Q: What does HSE06 give for Nb2VN3 (space group Amm2, orthorhombic)?
A: The theoretical VBM–CBM gap is 0.0 eV.

Q: What does r2SCAN give for BaNiIn (space group P63/mmc, hexagonal)?
A: The theoretical VBM–CBM gap is 0.0 eV.